Computed values

## SrCuAsF in P4/nmm, +1.12% shear strain between [100] and [001]
HSE06 results
N(E) within ~0.2 eV of EF: 0.296 states/eV per atom
strain energy: 0.283 meV per atom
τ: 0.442 GPa